Simulation summary

formula; symmetry; case; method; remark; result
Sc6Ta3C6S2Br; P-3m1; -; GGA-PBEsol; -; compression modulus 169 GPa
Co3Pt; P2/c; -; r²SCAN; -; formation energy from the elements -0.02 eV atom⁻¹
GdZn2CoN16H32Cl8; P2/m; -; r2SCAN+rVV10; the magnetic order is undecided; "maximum magnetic moment on an individual atom 6.82 μ_B; J_s 0.10 T; energetic preference for ferromagnetism over the lowest-lying alternative ordering -1 meV per magnetic atom"
PdBi2; I4/mmm; -; r2SCAN+rVV10; -; compression modulus 62 GPa
BiZn2Sb3O12; Cmm2; -; HSE; -; magnetic moment per atom 0.00 μB/atom
GeAs2O7; P1; -; G0W0 with spin-orbit coupling; -; calculated band gap E_g 5.55 eV
Co2WN3; Imm2; -; r²SCAN; -; formation energy from the elements -0.14 eV atom⁻¹
V9Te8; P1; -; HSE; -; calculated direct band gap 0.41 eV
(1-10)-oriented Ca12Ga8Al3Si12AsN36 surface; P1; -; r²SCAN; -; surface energy γ 1.75 J/m^2
anti-bixbyite trizinc dinitride; -; -; HSE; -; magnetic moment per atom 0.00 μB/atom
(001)-oriented Li5AlTe4 surface; P21/m; alternate slab termination; r²SCAN; -; surface energy γ 0.40 J/m^2
LiAcMg7Zn15N16; P3m1; -; r2SCANh; -; "mass density 5.90 g/cm³; decomposition energy ΔE_d (compound minus competing phases) 59 meV atom⁻¹"
Hf2MoC3; P-3m1; no spin; r²SCAN; -; "mass density 11.60 g/cm³; E_coh per atom 7.58 eV atom⁻¹; DOS at the Fermi level 0.212 per eV per atom"
(212)-oriented FeNiPt2 surface; P4/mmm; -; r²SCAN; -; vacuum work function 4.82 eV
Ba2SnAs4; I-42d; -; r²SCAN; -; magnetic moment per atom 0.00 μB/atom
Fe3GaGe2; P6/mmm; -; r²SCAN; -; "maximum magnetic moment on an individual atom 2.24 μ_B; J_s 0.00 T; absolute spin polarisation at the Fermi level 0.00 %; energetic preference for ferromagnetism over the lowest-lying alternative ordering -39 meV per magnetic atom"